Simulation summary

* Sr6BiAlB6O18 (space group R-3): HSE06 magnetic moment per atom 0.00 Bohr magnetons per atom